DFT results

r2SCAN+rVV10 predicts that RbVF3 in Pm-3m has a density of 4.47 g/cm³, an energy above competing phases of -29 meV/atom and a cohesive energy of 4.82 eV/atom.